aqueous [Y(HO2)(H2O)6]²⁺, dodecahedral, singlet, ligand bound by 1 O and 1 OH, protonated at coordinated O; ligand, in any protonation state: peroxide by B3LYP-D4/C-PCM with 12 explicit outer waters -> mean length of the bonds between Y and ligand O 2.258 Å, mean bond length from Y to the ligand's OH 2.420 Å, average Y–O distance to the coordinated water molecules 2.419 Å, number of solute–outer water hydrogen bonds with the solute as donor 13, number of H-bonds accepted from outer-shell waters 6
[Y(NO₃)(H₂O)₇]2+ (solvent: water), dodecahedral, singlet, ligand bound by 1 O; ligand, in any protonation state: nitrate by B3LYP-D4/C-PCM with 12 explicit outer waters -> mean length of the bonds between Y and ligand O 2.428 Å, average Y–O distance to the coordinated water molecules 2.407 Å, number of solute–outer water hydrogen bonds with the solute as donor 14, number of H-bonds accepted from outer-shell waters 4